Relaxed structures from a DFT study of interstitial H near the interface of Si3N4 on Si(001)

They can include metastable forms and reference structures, such as a clean host or a free molecule. Learned potentials proposed many of the starting structures, and made any amorphous part.

A periodic cell (H19N72Si163, net moment 1 μB), relaxed in HSE06:
254
Lattice="11.5491 0 0 0 11.5491 0 0.5542 0.4135 28.1478" pbc="T T T"
N 6.865 3.529 0.036
Si 6.551 8.941 0.028
N 11.407 5.005 0.108
N 6.541 10.628 0.116
H 0.094 5.976 0.264
N 4.041 3.938 0.468
N 4.151 0.219 0.571
Si 9.703 0.45 0.8
Si 9.921 4.547 0.981
Si 9.71 8.47 0.963
Si 2.487 3.458 1.145
Si 5.642 3.798 1.215
Si 2.544 11.517 1.235
Si 2.819 7.722 1.351
Si 5.638 11.407 1.407
Si 5.213 7.831 1.556
Si 9.96 2.361 2.219
Si 2.128 5.656 2.35
Si 9.771 6.387 2.372
Si 5.887 5.805 2.513
Si 9.631 10.202 2.484
Si 5.987 1.911 2.575
Si 2.168 9.64 2.586
Si 2.267 1.802 2.706
Si 5.716 9.678 2.933
Si 8.031 2.156 3.727
Si 0.185 6.052 3.702
Si 0.198 2.145 3.788
Si 7.877 6.048 3.774
Si 0.1 9.881 3.77
Si 3.969 5.769 3.891
Si 7.825 9.847 3.956
Si 4.146 1.928 4.058
Si 3.843 9.737 4.227
Si 0.181 4.106 5.112
Si 7.929 4.076 5.118
Si 0.169 7.923 5.143
Si 0.164 0.222 5.197
Si 7.894 0.268 5.23
Si 7.854 7.885 5.243
Si 4.048 3.925 5.304
Si 3.952 7.699 5.319
Si 4.007 0.123 5.501
Si 9.827 4.056 6.52
Si 9.809 0.178 6.605
Si 2.063 4.029 6.564
Si 6.021 4.03 6.564
Si 2.024 7.846 6.614
Si 5.932 7.838 6.601
Si 9.811 7.858 6.555
Si 2.012 0.202 6.692
Si 6.015 0.186 6.691
Si 9.812 2.15 7.921
Si 9.813 5.947 7.939
Si 5.98 2.147 7.986
Si 2.039 2.154 7.989
Si 2.057 5.931 7.96
Si 5.968 5.932 7.962
Si 2.069 9.766 7.977
Si 5.974 9.754 7.979
Si 9.808 9.766 7.955
Si 4.009 2.155 9.299
Si 7.911 2.15 9.324
Si 7.888 5.949 9.314
Si 11.714 5.932 9.337
Si 4.01 5.957 9.289
Si 7.887 9.738 9.346
Si 4.021 9.773 9.309
Si 11.688 2.151 9.352
Si 11.719 9.744 9.354
Si 4.02 0.184 10.598
Si 7.895 0.183 10.61
Si 11.719 0.175 10.628
Si 4.001 4.071 10.685
Si 7.882 4.069 10.72
Si 11.719 4.063 10.743
Si 4.017 7.846 10.704
Si 7.875 7.817 10.745
Si 11.731 7.815 10.747
Si 5.952 0.221 11.928
Si 2.106 0.205 11.959
Si 5.916 4.083 12.049
Si 9.805 11.673 11.972
Si 2.113 4.082 12.1
Si 9.802 4.08 12.091
Si 2.12 7.83 12.127
Si 5.921 7.826 12.106
Si 9.803 7.782 12.109
Si 5.887 2.123 13.32
Si 9.815 2.066 13.263
Si 2.074 9.857 13.333
Si 5.983 9.868 13.283
Si 2.151 2.103 13.354
Si 9.807 9.758 13.356
Si 2.142 5.931 13.608
Si 5.882 5.91 13.567
Si 9.81 5.921 13.599
Si 7.868 2.021 14.527
Si 11.738 2.031 14.597
Si 4.048 10.004 14.573
Si 7.876 9.732 14.679
Si 11.719 9.782 14.728
Si 4.026 2.201 14.795
Si 7.817 5.843 14.919
Si 11.768 5.93 15
Si 4.025 5.918 15.124
Si 7.904 11.718 15.912
Si 4.112 8.215 15.985
Si 11.604 11.739 15.997
Si 4.077 0.276 16.097
Si 7.875 3.74 16.077
Si 11.725 3.79 16.104
Si 7.773 7.862 16.146
Si 11.841 7.99 16.259
Si 3.999 3.799 16.582
H 9.607 9.806 17.131
Si 9.708 0.692 17.291
Si 9.803 3.156 17.287
Si 9.738 8.315 17.307
Si 2.353 8.701 17.409
Si 6.093 11.706 17.357
Si 5.908 8.531 17.46
Si 6.186 3.211 17.645
Si 1.807 3.287 17.738
Si 2.755 0.302 18.049
N 6.102 10.137 18.149
N 2.113 10.239 18.292
N 6.319 1.553 18.442
N 1.647 1.644 18.509
N 2.758 7.435 18.55
N 5.639 7.389 18.742
H 6.376 6.697 18.835
N 9.807 3.998 18.873
N 6.655 4.333 18.942
N 1.336 4.513 18.941
H 11.576 7.169 18.886
H 6.807 10.094 18.892
H 3.838 0.447 19.062
N 4.02 5.097 19.427
Si 4.166 6.834 19.409
N 11.124 9.872 19.429
Si 9.931 11.143 19.393
Si 1.345 7.319 19.538
Si 9.813 8.706 19.616
Si 8.229 4.066 19.672
Si 11.331 4.246 19.762
Si 1.222 10.129 19.804
Si 0.772 1.365 20.053
N 8.753 10.072 20.121
N 10.668 0.859 20.22
Si 6.422 1.691 20.207
Si 5.373 4.3 20.181
Si 2.475 4.886 20.256
H 10.046 1.631 20.43
N 7.826 2.625 20.616
N 1.597 8.709 20.566
N 5.109 2.703 20.69
N 0.49 2.921 20.66
N 1.742 6.317 20.813
N 1.584 11.525 20.805
H 4.012 10.285 20.869
N 9.296 7.76 20.991
H 6.132 8.668 21.047
N 8.393 5.049 21.087
N 4.146 7.165 21.183
N 10.947 5.064 21.272
N 5.998 0.568 21.5
Si 2.566 7.708 21.531
H 6.525 5.781 21.601
Si 8.355 9.218 21.601
N 5.779 5.101 21.657
Si 9.595 6.15 21.688
N 6.629 9.231 21.733
N 3.097 4.367 21.804
N 3.994 10.406 21.882
Si 11.243 3.487 22.046
Si 8.303 3.59 21.994
Si 4.887 1.793 22.147
Si 4.283 5.696 22.205
Si 2.655 11.474 22.227
Si 5.706 10.581 22.289
N 3.17 1.575 22.351
N 9.782 2.769 22.379
H 11.597 8.716 22.461
Si 2.504 3.105 22.828
H 11.02 11.57 22.808
N 11.306 7.948 23.052
N 2.408 8.072 23.117
N 0.822 3.046 23.214
N 8.973 9.54 23.228
N 9.277 6.419 23.419
N 8 3.806 23.705
N 5.438 2.025 23.81
Si 9.817 8.082 23.826
N 2.092 10.84 23.798
N 10.888 11.529 23.816
N 8.224 0.943 23.866
Si 9.109 2.411 23.903
N 4.22 5.937 23.912
Si 1.105 7.422 23.941
N 6.057 10.818 24
N 1.365 5.783 24.106
H 4.424 7.925 24.245
Si 9.228 11.078 24.182
Si 2.661 9.25 24.309
Si 6.587 0.877 24.443
N 3.079 3.517 24.371
H 0.608 5.268 24.545
Si 8.391 5.322 24.48
Si 2.833 5.19 24.748
N 4.295 8.829 24.687
Si 11.991 2.746 24.838
Si 0.798 11.542 24.771
N 7.039 6.286 24.893
Si 5.489 5.631 25.018
N 10.284 2.52 25.067
Si 4.463 2.782 25.064
N 1.399 8.44 25.322
Si 5.558 9.768 25.283
N 1.295 1.484 25.532
N 10.095 8.4 25.549
N 5.228 4.13 25.787
N 11.95 4.08 25.908
N 8.801 10.83 25.855
N 9.117 4.886 26.013
N 11.888 10.718 26.144
N 6.573 1.001 26.186
N 3.925 1.717 26.31
Si 10.308 3.723 26.252
N 6.979 8.83 26.281
Si 11.656 9.043 26.254
Si 6.765 7.064 26.445
Si 8.815 9.22 26.352
N 2.815 5.326 26.489
N 4.754 10.568 26.524
N 5.189 6.507 26.565
Si 2.309 1.709 26.94
Si 5.038 0.622 27
H 4.035 10.03 26.984
Si 7.995 11.929 27.032
Si 4.44 5.05 27.07
Si 1.421 4.562 27.165
H 10.247 3.242 27.633
Si 8.583 5.081 27.68
N 7.785 6.579 27.694
Si 11.991 11.075 27.823
N 9.025 1.314 27.906
N 2.069 3.173 27.941
N 11.592 9.254 28.019
N 2.03 11.88 27.998
H 7.756 2.976 28.127
H 8.378 7.311 28.07
H 2.99 8.323 28.071
N 8.835 8.994 28.06

A periodic cell (H37N144Si326, net moment 1 μB), relaxed in HSE06:
507
Lattice="11.5491 11.5491 0 -11.5491 11.5491 0 0.5542 0.4135 28.1478" pbc="T T T"
Si -4.994 8.942 0.029
Si 6.555 8.94 0.031
N -4.68 15.078 0.037
N 6.87 15.08 0.039
N -0.135 5.005 0.111
N -5.004 10.63 0.117
N 6.547 10.627 0.121
N -0.136 16.554 0.113
H 0.095 5.979 0.259
H 0.094 17.528 0.263
N -7.504 15.49 0.468
N 4.046 15.492 0.472
N -7.396 11.769 0.571
N 4.154 11.767 0.576
Si -1.842 12 0.802
Si 9.708 12 0.804
Si -1.623 4.548 0.982
Si -1.834 8.471 0.964
Si -1.624 16.096 0.983
Si -1.835 20.02 0.964
Si 2.491 3.461 1.146
Si 2.491 15.01 1.148
Si -9.002 11.518 1.236
Si 2.547 11.517 1.239
Si -5.903 15.349 1.216
Si 5.647 15.35 1.218
Si 2.821 7.72 1.353
Si -5.908 11.408 1.408
Si 5.642 11.406 1.412
Si 2.821 19.27 1.352
Si -6.334 7.83 1.557
Si 5.215 7.83 1.559
Si -1.584 2.363 2.221
Si -1.585 13.912 2.221
Si 2.13 5.656 2.352
Si -1.774 6.387 2.373
Si 2.13 17.206 2.353
Si -1.774 17.936 2.374
Si -5.657 5.806 2.514
Si -1.916 10.202 2.486
Si 9.633 10.202 2.487
Si -5.658 17.353 2.514
Si -9.382 9.639 2.585
Si 2.167 9.638 2.587
Si -5.557 13.461 2.575
Si 5.992 13.461 2.576
Si -9.278 13.352 2.706
Si 2.272 13.353 2.708
Si -5.829 9.677 2.932
Si 5.72 9.676 2.935
Si 0.187 6.053 3.703
Si -3.515 13.707 3.727
Si 8.035 13.707 3.728
Si 0.187 17.602 3.704
Si 0.204 2.147 3.789
Si -3.669 6.05 3.775
Si 0.101 9.882 3.772
Si 0.204 13.697 3.789
Si -3.669 17.598 3.775
Si 0.102 21.431 3.771
Si 3.972 5.769 3.891
Si 3.972 17.318 3.891
Si -3.722 9.848 3.957
Si 7.827 9.848 3.958
Si -7.4 13.476 4.059
Si 4.149 13.476 4.06
Si -7.704 9.736 4.224
Si 3.845 9.735 4.227
Si -3.619 4.077 5.12
Si 0.183 4.107 5.113
Si 0.17 7.924 5.144
Si -3.619 15.625 5.119
Si 0.183 15.656 5.114
Si 0.17 19.474 5.144
Si 0.167 0.224 5.196
Si -3.693 7.886 5.244
Si 7.856 7.885 5.245
Si -3.654 11.818 5.231
Si 0.167 11.773 5.197
Si 7.896 11.818 5.231
Si 3.954 7.698 5.319
Si -7.499 15.473 5.304
Si 4.05 15.474 5.305
Si 3.954 19.248 5.318
Si -7.54 11.67 5.499
Si 4.009 11.67 5.5
Si -1.72 4.056 6.519
Si -1.72 15.605 6.52
Si 2.066 4.03 6.564
Si -5.617 7.839 6.6
Si 2.026 7.846 6.614
Si 5.933 7.838 6.602
Si -1.737 7.858 6.556
Si -1.738 11.728 6.604
Si 9.812 11.728 6.604
Si -5.527 15.579 6.563
Si 2.066 15.581 6.565
Si 6.022 15.58 6.564
Si -1.737 19.407 6.556
Si 2.026 19.397 6.613
Si -5.534 11.734 6.69
Si 6.015 11.734 6.69
Si -9.534 11.752 6.69
Si 2.015 11.752 6.69
Si -1.736 2.149 7.92
Si -1.735 5.947 7.938
Si -1.736 13.698 7.92
Si -1.735 17.496 7.939
Si 2.041 2.154 7.989
Si -5.58 5.933 7.96
Si 2.058 5.931 7.96
Si 5.97 5.93 7.961
Si -9.479 9.768 7.976
Si -5.575 9.754 7.978
Si -1.74 9.767 7.954
Si 2.071 9.767 7.976
Si 5.975 9.755 7.979
Si 9.809 9.767 7.955
Si -5.57 13.696 7.984
Si 2.041 13.704 7.988
Si 5.979 13.696 7.984
Si 2.058 17.483 7.961
Si -3.661 5.949 9.312
Si 0.166 5.931 9.336
Si 4.012 5.955 9.288
Si -3.662 9.739 9.343
Si 7.888 9.739 9.343
Si -7.528 9.774 9.308
Si 4.021 9.774 9.307
Si -7.539 13.703 9.298
Si -3.638 13.7 9.32
Si 0.139 13.7 9.35
Si 4.01 13.705 9.297
Si 7.911 13.7 9.32
Si -3.66 17.497 9.314
Si 0.165 17.483 9.337
Si 4.011 17.509 9.288
Si 0.139 2.15 9.351
Si 0.171 9.744 9.352
Si 0.17 21.294 9.353
Si -7.53 11.733 10.598
Si -3.657 11.732 10.606
Si 0.17 11.724 10.626
Si 4.02 11.734 10.595
Si 7.896 11.733 10.607
Si 11.719 11.725 10.628
Si -3.67 4.069 10.716
Si 0.168 4.06 10.742
Si 4 4.07 10.684
Si -3.674 7.818 10.742
Si 0.182 7.815 10.745
Si 4.018 7.845 10.7
Si 7.874 7.818 10.742
Si -3.666 15.616 10.718
Si 0.17 15.612 10.741
Si 4.001 15.622 10.682
Si 0.18 19.367 10.748
Si 4.016 19.398 10.704
Si -5.598 11.77 11.926
Si 5.953 11.772 11.922
Si -1.747 11.672 11.965
Si 9.804 11.673 11.971
Si -9.443 11.754 11.959
Si 2.107 11.754 11.956
Si -5.632 15.632 12.046
Si 5.916 15.636 12.045
Si -1.752 4.075 12.088
Si 2.111 4.078 12.098
Si -5.627 7.829 12.102
Si -1.747 7.781 12.105
Si 2.122 7.828 12.122
Si 5.92 7.827 12.101
Si -1.746 15.626 12.089
Si 2.113 15.632 12.096
Si -1.75 19.335 12.108
Si 2.119 19.382 12.125
Si -1.746 9.755 13.349
Si -5.566 9.869 13.281
Si 2.079 9.855 13.328
Si 5.981 9.87 13.276
Si -1.735 13.612 13.26
Si 9.811 13.613 13.265
Si -5.662 13.674 13.318
Si 2.151 13.654 13.35
Si 5.887 13.676 13.313
Si 2.073 21.409 13.334
Si 2.149 2.102 13.355
Si 9.8 9.761 13.359
Si -1.743 5.917 13.594
Si 2.141 5.929 13.604
Si 5.884 5.911 13.562
Si -1.742 17.471 13.594
Si 2.141 17.482 13.603
Si 5.883 17.463 13.564
Si -3.683 13.571 14.524
Si 7.86 13.572 14.526
Si 0.185 2.028 14.597
Si -7.501 10.006 14.569
Si 4.05 10.02 14.569
Si 0.184 13.578 14.588
Si -3.674 9.733 14.675
Si 7.866 9.739 14.679
Si 0.164 9.778 14.71
Si 0.165 21.331 14.727
Si 4.029 13.742 14.789
Si -7.522 13.752 14.793
Si -3.733 5.844 14.92
Si -3.733 17.394 14.918
Si 0.214 5.921 14.991
Si 0.216 17.481 14.991
Si 4.027 5.922 15.114
Si 4.025 17.473 15.117
Si -3.637 11.72 15.911
Si 7.84 11.723 15.918
Si -7.438 8.217 15.983
Si 4.116 8.219 15.97
Si 0.116 11.728 16.011
Si 11.565 11.737 15.992
Si 0.174 3.786 16.104
Si -3.771 7.864 16.148
Si 7.77 7.866 16.144
Si -7.466 11.826 16.094
Si 4.018 11.828 16.123
Si -3.674 15.289 16.074
Si 0.177 15.343 16.095
Si 7.865 15.288 16.079
Si 0.29 7.979 16.244
Si 0.288 19.537 16.257
Si -7.548 15.355 16.579
Si 3.998 15.353 16.571
H -1.927 9.809 17.124
H 9.606 9.807 17.125
Si -1.753 3.155 17.283
Si -1.802 8.318 17.306
Si -1.825 12.235 17.279
Si 9.665 12.239 17.286
Si -1.741 14.703 17.28
Si -1.813 19.865 17.304
Si 2.354 8.681 17.392
Si -5.45 11.708 17.353
Si 6.027 11.704 17.387
Si 2.002 11.788 17.396
Si 2.351 20.251 17.406
Si -5.639 8.531 17.456
Si 5.903 8.53 17.459
Si -5.364 14.763 17.642
Si 6.17 14.763 17.647
Si 1.813 3.293 17.736
Si 1.816 14.856 17.729
Si -8.788 11.853 18.047
N -5.441 10.138 18.143
N 6.084 10.132 18.166
N -9.433 10.241 18.288
N 2.114 10.247 18.252
N -5.226 13.105 18.438
N 1.654 1.647 18.505
N 2.772 7.433 18.542
N 6.279 13.101 18.457
N 1.634 13.189 18.474
N 2.761 18.985 18.548
N -5.907 7.391 18.74
N 5.649 7.378 18.735
H -5.169 6.702 18.836
H 6.378 6.676 18.806
N -1.742 3.998 18.87
N 1.338 4.519 18.94
H 0.041 7.197 18.883
H -4.732 10.094 18.882
H 6.818 10.094 18.881
N -1.735 15.541 18.87
N -4.889 15.884 18.939
N 6.654 15.881 18.943
N 1.344 16.067 18.938
H 0.031 18.719 18.882
H -7.705 11.996 19.061
N 4.023 5.097 19.427
Si 4.177 6.832 19.405
N -0.402 9.884 19.435
Si 9.929 11.144 19.386
Si -1.6 11.151 19.394
N 4.023 16.648 19.43
Si 4.169 18.385 19.408
N -0.424 21.424 19.421
Si 1.361 7.335 19.533
Si 1.348 18.869 19.535
Si -1.714 8.715 19.616
Si -1.733 20.255 19.613
Si -3.319 4.067 19.67
Si -3.314 15.613 19.669
Si -0.216 4.247 19.758
Si 1.258 10.149 19.786
Si -0.21 15.791 19.757
Si 1.223 21.681 19.8
Si 0.776 1.367 20.047
Si 0.798 12.914 20.042
N -2.778 10.078 20.12
N 8.756 10.071 20.121
N -0.86 12.414 20.22
N 10.671 12.412 20.203
Si -5.122 13.241 20.204
Si 6.42 13.246 20.216
Si -6.172 15.849 20.18
Si 5.375 15.854 20.187
Si 2.475 4.895 20.255
Si 2.479 16.437 20.259
H -1.479 13.191 20.417
H 10.049 13.185 20.411
N 1.645 8.731 20.544
N -3.717 14.173 20.613
N 7.829 14.176 20.614
N 1.597 20.261 20.563
N 0.493 2.922 20.656
N -6.435 14.253 20.688
N 5.112 14.259 20.705
N 0.516 14.471 20.656
N 1.747 6.332 20.811
N -9.963 11.527 20.802
N 1.611 11.535 20.799
N 1.743 17.869 20.813
H 4.009 10.246 20.886
H -7.534 10.283 20.868
N -2.242 7.765 20.987
H -5.404 8.678 21.034
H 6.139 8.674 21.047
N -2.246 19.309 20.99
N -3.151 5.051 21.084
N -3.148 16.597 21.083
N 4.157 7.166 21.18
N 4.147 18.719 21.182
N -0.597 5.065 21.268
N -0.595 16.607 21.267
Si 2.581 7.719 21.527
N -5.546 12.119 21.498
N 6.001 12.121 21.507
Si 2.567 19.261 21.529
H -5.022 5.793 21.601
Si -3.183 9.223 21.596
Si 8.361 9.219 21.602
H -5.019 17.329 21.599
Si -1.949 6.153 21.684
N -4.91 9.236 21.726
N 6.635 9.233 21.736
N -5.764 16.649 21.655
N 5.785 16.659 21.659
Si -1.947 17.697 21.686
N 3.097 4.374 21.802
N 3.101 15.922 21.809
N -7.55 10.408 21.881
N 4.002 10.405 21.892
Si -0.301 3.487 22.043
Si -0.293 15.031 22.041
Si -3.236 15.137 21.99
Si 8.309 15.141 21.992
Si -6.657 13.343 22.145
Si 4.289 5.697 22.203
Si -8.89 11.477 22.224
Si 2.663 11.478 22.228
Si 4.894 13.347 22.159
Si 4.286 17.252 22.207
Si -5.837 10.582 22.286
Si 5.713 10.583 22.294
N -8.374 13.127 22.348
N -1.763 2.769 22.376
N 3.179 13.128 22.362
N -1.756 14.316 22.374
H 0.053 8.739 22.477
H 0.053 20.269 22.463
Si 2.509 3.108 22.825
H -0.525 11.577 22.809
H 11.023 11.571 22.809
Si 2.512 14.658 22.833
N -0.237 7.955 23.048
N 2.414 8.078 23.113
N -0.238 19.499 23.052
N 2.412 19.624 23.116
N 0.826 3.048 23.211
N -2.57 9.543 23.227
N 8.978 9.541 23.229
N 0.83 14.596 23.215
N -2.265 6.422 23.416
N -2.265 17.967 23.417
N -3.539 15.354 23.7
N 8.006 15.358 23.703
Si -1.727 8.085 23.824
N -9.454 10.844 23.796
N 2.096 10.844 23.799
N -0.656 11.532 23.817
N 10.891 11.531 23.817
N -6.107 13.574 23.809
N 5.446 13.578 23.82
Si -1.728 19.632 23.826
N 4.225 5.939 23.909
Si 1.112 7.426 23.936
N -3.319 12.493 23.865
N 8.229 12.494 23.87
Si -2.431 13.96 23.899
Si 9.114 13.962 23.902
N 4.224 17.49 23.914
Si 1.11 18.974 23.941
N -5.486 10.819 23.998
N 6.063 10.82 24.005
N 1.37 5.787 24.103
N 1.37 17.335 24.109
H 4.429 7.928 24.247
Si -2.316 11.079 24.182
Si 9.232 11.079 24.185
H 4.428 19.477 24.245
Si 2.667 9.255 24.308
Si 2.665 20.803 24.308
N 3.084 3.519 24.368
Si -4.956 12.427 24.442
Si 6.593 12.428 24.45
N 3.085 15.07 24.376
Si -3.153 5.325 24.478
H 0.613 5.273 24.543
H 0.613 16.82 24.547
Si -3.152 16.87 24.478
Si 2.838 5.193 24.746
N -7.251 8.832 24.686
N 4.299 8.831 24.69
Si 0.448 2.75 24.837
Si 0.803 11.545 24.773
Si 0.449 14.298 24.84
Si 2.838 16.744 24.751
Si 0.802 23.094 24.772
N -4.505 6.288 24.893
N -4.504 17.834 24.891
Si 5.495 5.632 25.016
Si 5.494 17.183 25.02
N -1.259 2.524 25.064
N -1.258 14.071 25.065
Si -7.081 14.333 25.063
Si 4.469 14.335 25.072
N 1.404 8.443 25.318
Si -5.987 9.77 25.282
Si 5.562 9.769 25.287
N 1.404 19.993 25.321
N 1.3 1.487 25.532
N -1.449 8.402 25.548
N 1.301 13.036 25.535
N -1.45 19.95 25.549
N -6.316 15.68 25.785
N 5.233 15.684 25.792
N 0.406 4.084 25.906
N -2.743 10.832 25.855
N 8.806 10.831 25.858
N 0.406 15.632 25.91
N -2.428 4.888 26.011
N -2.428 16.435 26.012
N 0.344 10.72 26.145
N 0.343 22.27 26.145
Si -1.236 3.726 26.25
N -4.971 12.551 26.185
N 6.578 12.55 26.192
N -4.565 8.833 26.282
N 6.984 8.831 26.283
Si 0.112 9.046 26.253
N -7.619 13.269 26.31
N 3.931 13.269 26.316
Si -1.236 15.273 26.251
Si 0.111 20.596 26.254
Si -4.778 7.067 26.445
Si 6.771 7.064 26.443
Si -2.729 9.222 26.353
Si 8.82 9.22 26.354
N 2.82 5.328 26.487
N -6.791 10.57 26.523
N 4.758 10.569 26.528
N 2.819 16.88 26.493
N 5.195 6.508 26.563
N 5.195 18.061 26.566
Si -9.235 13.261 26.94
Si 2.314 13.261 26.943
H -7.512 10.032 26.981
H 4.037 10.031 26.985
Si -3.55 11.93 27.032
Si 8 11.929 27.037
Si -6.507 12.173 27
Si 5.042 12.172 27.005
Si 4.445 5.052 27.069
Si 4.445 16.605 27.073
Si 1.427 4.564 27.165
Si 1.426 16.114 27.168
H -1.297 3.243 27.631
H -1.298 14.791 27.632
Si -2.961 5.082 27.68
N -3.759 6.58 27.694
Si -2.962 16.63 27.68
N -3.76 18.127 27.694
Si 0.446 11.077 27.824
Si 0.446 22.627 27.824
N 2.074 3.175 27.941
N -2.52 12.864 27.907
N 9.03 12.864 27.91
N 2.074 14.725 27.943
N 0.047 9.255 28.02
N -9.515 11.883 27.998
N 2.034 11.883 28.001
N 0.046 20.805 28.02
H -3.165 7.313 28.07
H 2.994 8.318 28.072
N -2.71 8.996 28.061
N 8.839 8.993 28.062
H -3.788 14.525 28.13
H 7.762 14.526 28.131
H -3.166 18.86 28.069
H 2.995 19.867 28.07
